Calculations on electrons in ZrTiO4 in P1 with r²SCAN with spin–orbit coupling (remark: The electrons are so heavy that they may hop rather than move in bands, which the calculation assumes) yield a Seebeck coefficient at 900 K and a carrier concentration of 1e+18 cm⁻³ of -809 μV K⁻¹, a Seebeck coefficient at 900 K and a carrier concentration of 1e+19 cm⁻³ of -611 μV K⁻¹, a Seebeck coefficient at 900 K and a carrier concentration of 1e+20 cm⁻³ of -412 μV K⁻¹ and a Seebeck coefficient at 900 K and a carrier concentration of 1e+21 cm⁻³ of -215 μV K⁻¹.
With r²SCAN with spin–orbit coupling, we obtain for holes in Ba2MgC6O6N6 in R-3 (remark: The holes are so heavy that they may hop rather than move in bands, which the calculation assumes) a Seebeck coefficient at 900 K and a carrier concentration of 1e+18 cm⁻³ of 862 μV K⁻¹, a Seebeck coefficient at 900 K and a carrier concentration of 1e+19 cm⁻³ of 664 μV K⁻¹, a Seebeck coefficient at 900 K and a carrier concentration of 1e+20 cm⁻³ of 466 μV K⁻¹ and a Seebeck coefficient at 900 K and a carrier concentration of 1e+21 cm⁻³ of 266 μV K⁻¹.
Calculations on hole carriers in marcasite-type OsAs2 with HSE06 with spin–orbit coupling yield a Seebeck coefficient at 900 K and a carrier concentration of 1e+18 cm⁻³ of 681 μV K⁻¹, a Seebeck coefficient at 900 K and a carrier concentration of 1e+19 cm⁻³ of 568 μV K⁻¹, a Seebeck coefficient at 900 K and a carrier concentration of 1e+20 cm⁻³ of 372 μV K⁻¹ and a Seebeck coefficient at 900 K and a carrier concentration of 1e+21 cm⁻³ of 185 μV K⁻¹.
With HSE06 with spin–orbit coupling, we obtain for CB electrons in Mg2HgTe3 in #9 a Seebeck coefficient at 900 K and a carrier concentration of 1e+18 cm⁻³ of -417 μV K⁻¹, a Seebeck coefficient at 900 K and a carrier concentration of 1e+19 cm⁻³ of -230 μV K⁻¹ and a Seebeck coefficient at 900 K and a carrier concentration of 1e+20 cm⁻³ of -110 μV K⁻¹.
Calculations on hole carriers in La2AgP2O in #12 with r²SCAN with spin–orbit coupling (remark: The undoped crystal's own electrons and holes change the coefficient by 10 μV/K or more up to 10¹⁹ per cm³ at 600 K and up to 10²⁰ at 900 K, and the second set's often at heavier doping and lower temperature too. Those values hang on the gap, and on giving electrons and holes the same relaxation time. r2SCAN usually makes a gap too narrow. HSE06 gives these bands a gap of 0.57 eV) yield a Seebeck coefficient at 900 K and a carrier concentration of 1e+18 cm⁻³ of 33 μV K⁻¹, a Seebeck coefficient at 900 K and a carrier concentration of 1e+19 cm⁻³ of 117 μV K⁻¹, a Seebeck coefficient at 900 K and a carrier concentration of 1e+20 cm⁻³ of 208 μV K⁻¹ and a Seebeck coefficient at 900 K and a carrier concentration of 1e+21 cm⁻³ of 69 μV K⁻¹.
With r²SCAN with spin–orbit coupling, we obtain for CB electrons in ZrRu3C in #221 (remark: The undoped crystal's own electrons and holes change the coefficient by 10 μV/K or more up to 10²¹ per cm³ at 300 K, up to 10²¹ at 600 K and up to 10²¹ at 900 K, and the second set's often at heavier doping and lower temperature too. Those values, of which some even have their sign reversed, hang on the overlap, and on giving electrons and holes the same relaxation time. r2SCAN can close a real gap. HSE06 gives these bands no gap) a Seebeck coefficient at 900 K and a carrier concentration of 1e+18 cm⁻³ of 2 μV K⁻¹, a Seebeck coefficient at 900 K and a carrier concentration of 1e+19 cm⁻³ of 2 μV K⁻¹, a Seebeck coefficient at 900 K and a carrier concentration of 1e+20 cm⁻³ of 2 μV K⁻¹ and a Seebeck coefficient at 900 K and a carrier concentration of 1e+21 cm⁻³ of 2 μV K⁻¹.
Calculations on CB electrons in monazite-type CaSeO4 in #14 with HSE06 with spin–orbit coupling yield a Seebeck coefficient at 900 K and a carrier concentration of 1e+18 cm⁻³ of -555 μV K⁻¹, a Seebeck coefficient at 900 K and a carrier concentration of 1e+19 cm⁻³ of -358 μV K⁻¹ and a Seebeck coefficient at 900 K and a carrier concentration of 1e+20 cm⁻³ of -174 μV K⁻¹.
Calculations on CB electrons in Pb2Te3 in #15 with r²SCAN with spin–orbit coupling (remark: The undoped crystal's own electrons and holes change the coefficient by 10 μV/K or more up to 10¹⁹ per cm³ at 600 K and up to 10²⁰ at 900 K, and the second set's often at heavier doping and lower temperature too. Those values, of which some even have their sign reversed, hang on the gap, and on giving electrons and holes the same relaxation time. r2SCAN usually makes a gap too narrow. HSE06 gives these bands a gap of 0.42 eV) yield a Seebeck coefficient at 900 K and a carrier concentration of 1e+18 cm⁻³ of 2 μV K⁻¹, a Seebeck coefficient at 900 K and a carrier concentration of 1e+19 cm⁻³ of -45 μV K⁻¹, a Seebeck coefficient at 900 K and a carrier concentration of 1e+20 cm⁻³ of -197 μV K⁻¹ and a Seebeck coefficient at 900 K and a carrier concentration of 1e+21 cm⁻³ of -93 μV K⁻¹.
With r²SCAN with spin–orbit coupling, we obtain for electrons in Rb2HgO2 in I4/mmm a Seebeck coefficient at 900 K and a carrier concentration of 1e+18 cm⁻³ of -764 μV K⁻¹, a Seebeck coefficient at 900 K and a carrier concentration of 1e+19 cm⁻³ of -566 μV K⁻¹, a Seebeck coefficient at 900 K and a carrier concentration of 1e+20 cm⁻³ of -368 μV K⁻¹ and a Seebeck coefficient at 900 K and a carrier concentration of 1e+21 cm⁻³ of -177 μV K⁻¹.
With r²SCAN with spin–orbit coupling, we obtain for CB electrons in Cu2BeSnS4 in #121 (remark: The undoped crystal's own electrons and holes change the coefficient by 10 μV/K or more up to 10¹⁸ per cm³ at 600 K and up to 10¹⁹ at 900 K, and the second set's often at heavier doping and lower temperature too. Those values hang on the gap, and on giving electrons and holes the same relaxation time. r2SCAN usually makes a gap too narrow. HSE06 gives these bands a gap of 1.16 eV) a Seebeck coefficient at 900 K and a carrier concentration of 1e+18 cm⁻³ of -141 μV K⁻¹, a Seebeck coefficient at 900 K and a carrier concentration of 1e+19 cm⁻³ of -213 μV K⁻¹, a Seebeck coefficient at 900 K and a carrier concentration of 1e+20 cm⁻³ of -217 μV K⁻¹ and a Seebeck coefficient at 900 K and a carrier concentration of 1e+21 cm⁻³ of -90 μV K⁻¹.
With HSE06 with spin–orbit coupling, we obtain for hole carriers in Ba3Ir(CN)3 in #176 a Seebeck coefficient at 900 K and a carrier concentration of 1e+18 cm⁻³ of 610 μV K⁻¹, a Seebeck coefficient at 900 K and a carrier concentration of 1e+19 cm⁻³ of 556 μV K⁻¹, a Seebeck coefficient at 900 K and a carrier concentration of 1e+20 cm⁻³ of 359 μV K⁻¹ and a Seebeck coefficient at 900 K and a carrier concentration of 1e+21 cm⁻³ of 155 μV K⁻¹.
With r²SCAN with spin–orbit coupling, we obtain for holes in W3MoTe2Se6 in P-6m2 (remark: The undoped crystal's own electrons and holes change the coefficient by 10 μV/K or more up to 10¹⁸ per cm³ at 600 K and up to 10¹⁹ at 900 K, and the second set's often at heavier doping and lower temperature too. Those values, of which some even have their sign reversed, hang on the gap, and on giving electrons and holes the same relaxation time. r2SCAN usually makes a gap too narrow. HSE06 gives these bands a gap of 1.08 eV) a Seebeck coefficient at 900 K and a carrier concentration of 1e+18 cm⁻³ of -170 μV K⁻¹, a Seebeck coefficient at 900 K and a carrier concentration of 1e+19 cm⁻³ of 349 μV K⁻¹, a Seebeck coefficient at 900 K and a carrier concentration of 1e+20 cm⁻³ of 296 μV K⁻¹ and a Seebeck coefficient at 900 K and a carrier concentration of 1e+21 cm⁻³ of 114 μV K⁻¹.
With r²SCAN with spin–orbit coupling, we obtain for CB electrons in BaSn in #63 (remark: The undoped crystal's own electrons and holes change the coefficient by 10 μV/K or more up to 10²¹ per cm³ at 300 K, up to 10²¹ at 600 K and up to 10²¹ at 900 K, and the second set's often at heavier doping and lower temperature too. Those values hang on the overlap, and on giving electrons and holes the same relaxation time. r2SCAN can close a real gap. HSE06 gives these bands no gap) a Seebeck coefficient at 900 K and a carrier concentration of 1e+18 cm⁻³ of -16 μV K⁻¹, a Seebeck coefficient at 900 K and a carrier concentration of 1e+19 cm⁻³ of -16 μV K⁻¹, a Seebeck coefficient at 900 K and a carrier concentration of 1e+20 cm⁻³ of -19 μV K⁻¹ and a Seebeck coefficient at 900 K and a carrier concentration of 1e+21 cm⁻³ of -47 μV K⁻¹.
Calculations on holes in Hg3SeS2 in Cc with r²SCAN with spin–orbit coupling (remark: The undoped crystal's own electrons and holes change the coefficient by 10 μV/K or more up to 10¹⁹ per cm³ at 300 K, up to 10²⁰ at 600 K and up to 10²⁰ at 900 K, and the second set's often at heavier doping and lower temperature too. Those values, of which some even have their sign reversed, hang on the overlap, and on giving electrons and holes the same relaxation time. r2SCAN can close a real gap) yield a Seebeck coefficient at 900 K and a carrier concentration of 1e+18 cm⁻³ of -29 μV K⁻¹, a Seebeck coefficient at 900 K and a carrier concentration of 1e+19 cm⁻³ of -3 μV K⁻¹, a Seebeck coefficient at 900 K and a carrier concentration of 1e+20 cm⁻³ of 179 μV K⁻¹ and a Seebeck coefficient at 900 K and a carrier concentration of 1e+21 cm⁻³ of 127 μV K⁻¹.
With r²SCAN with spin–orbit coupling, we obtain for CB electrons in cubic Rb2TeBr6 a Seebeck coefficient at 900 K and a carrier concentration of 1e+18 cm⁻³ of -646 μV K⁻¹, a Seebeck coefficient at 900 K and a carrier concentration of 1e+19 cm⁻³ of -448 μV K⁻¹, a Seebeck coefficient at 900 K and a carrier concentration of 1e+20 cm⁻³ of -253 μV K⁻¹ and a Seebeck coefficient at 900 K and a carrier concentration of 1e+21 cm⁻³ of -80 μV K⁻¹.
With HSE06 with spin–orbit coupling, we obtain for hole carriers in C4H14CdCl4N2 in #14 a Seebeck coefficient at 900 K and a carrier concentration of 1e+18 cm⁻³ of 777 μV K⁻¹, a Seebeck coefficient at 900 K and a carrier concentration of 1e+19 cm⁻³ of 579 μV K⁻¹, a Seebeck coefficient at 900 K and a carrier concentration of 1e+20 cm⁻³ of 380 μV K⁻¹ and a Seebeck coefficient at 900 K and a carrier concentration of 1e+21 cm⁻³ of 176 μV K⁻¹.
Calculations on CB electrons in VRuAs in #216 with HSE06 with spin–orbit coupling yield a Seebeck coefficient at 900 K and a carrier concentration of 1e+18 cm⁻³ of -485 μV K⁻¹, a Seebeck coefficient at 900 K and a carrier concentration of 1e+19 cm⁻³ of -583 μV K⁻¹, a Seebeck coefficient at 900 K and a carrier concentration of 1e+20 cm⁻³ of -392 μV K⁻¹ and a Seebeck coefficient at 900 K and a carrier concentration of 1e+21 cm⁻³ of -209 μV K⁻¹.
With r²SCAN with spin–orbit coupling, we obtain for hole carriers in Sr3Ga2O6 in #139 a Seebeck coefficient at 900 K and a carrier concentration of 1e+18 cm⁻³ of 716 μV K⁻¹, a Seebeck coefficient at 900 K and a carrier concentration of 1e+19 cm⁻³ of 518 μV K⁻¹, a Seebeck coefficient at 900 K and a carrier concentration of 1e+20 cm⁻³ of 324 μV K⁻¹ and a Seebeck coefficient at 900 K and a carrier concentration of 1e+21 cm⁻³ of 156 μV K⁻¹.
Calculations on CB electrons in Cs2KSmCl6 in #225 with r²SCAN with spin–orbit coupling yield a Seebeck coefficient at 900 K and a carrier concentration of 1e+18 cm⁻³ of -772 μV K⁻¹, a Seebeck coefficient at 900 K and a carrier concentration of 1e+19 cm⁻³ of -573 μV K⁻¹, a Seebeck coefficient at 900 K and a carrier concentration of 1e+20 cm⁻³ of -375 μV K⁻¹ and a Seebeck coefficient at 900 K and a carrier concentration of 1e+21 cm⁻³ of -181 μV K⁻¹.
With HSE06 with spin–orbit coupling, we obtain for CB electrons in benitoite-type BaSi4O9 a Seebeck coefficient at 900 K and a carrier concentration of 1e+18 cm⁻³ of -583 μV K⁻¹, a Seebeck coefficient at 900 K and a carrier concentration of 1e+19 cm⁻³ of -386 μV K⁻¹, a Seebeck coefficient at 900 K and a carrier concentration of 1e+20 cm⁻³ of -200 μV K⁻¹ and a Seebeck coefficient at 900 K and a carrier concentration of 1e+21 cm⁻³ of -84 μV K⁻¹.
With HSE06 with spin–orbit coupling, we obtain for CB electrons in Rb2SnCl6 in #225 a Seebeck coefficient at 900 K and a carrier concentration of 1e+18 cm⁻³ of -542 μV K⁻¹, a Seebeck coefficient at 900 K and a carrier concentration of 1e+19 cm⁻³ of -345 μV K⁻¹ and a Seebeck coefficient at 900 K and a carrier concentration of 1e+20 cm⁻³ of -163 μV K⁻¹.
Calculations on CB electrons in AgAs2 in #14 with r²SCAN with spin–orbit coupling (remark: The undoped crystal's own electrons and holes change the coefficient by 10 μV/K or more up to 10¹⁸ per cm³ at 600 K and up to 10¹⁹ at 900 K, and the second set's often at heavier doping and lower temperature too. Those values hang on the gap, and on giving electrons and holes the same relaxation time. r2SCAN usually makes a gap too narrow. HSE06 gives these bands a gap of 0.95 eV) yield a Seebeck coefficient at 900 K and a carrier concentration of 1e+18 cm⁻³ of -173 μV K⁻¹, a Seebeck coefficient at 900 K and a carrier concentration of 1e+19 cm⁻³ of -386 μV K⁻¹, a Seebeck coefficient at 900 K and a carrier concentration of 1e+20 cm⁻³ of -279 μV K⁻¹ and a Seebeck coefficient at 900 K and a carrier concentration of 1e+21 cm⁻³ of -115 μV K⁻¹.
With r²SCAN with spin–orbit coupling, we obtain for CB electrons in Ba3Sn2O7 in #65 a Seebeck coefficient at 900 K and a carrier concentration of 1e+18 cm⁻³ of -500 μV K⁻¹, a Seebeck coefficient at 900 K and a carrier concentration of 1e+19 cm⁻³ of -305 μV K⁻¹ and a Seebeck coefficient at 900 K and a carrier concentration of 1e+20 cm⁻³ of -131 μV K⁻¹.
Calculations on CB electrons in C4H14CaN2O7 in #2 with HSE06 with spin–orbit coupling yield a Seebeck coefficient at 900 K and a carrier concentration of 1e+18 cm⁻³ of -730 μV K⁻¹, a Seebeck coefficient at 900 K and a carrier concentration of 1e+19 cm⁻³ of -532 μV K⁻¹, a Seebeck coefficient at 900 K and a carrier concentration of 1e+20 cm⁻³ of -333 μV K⁻¹ and a Seebeck coefficient at 900 K and a carrier concentration of 1e+21 cm⁻³ of -125 μV K⁻¹.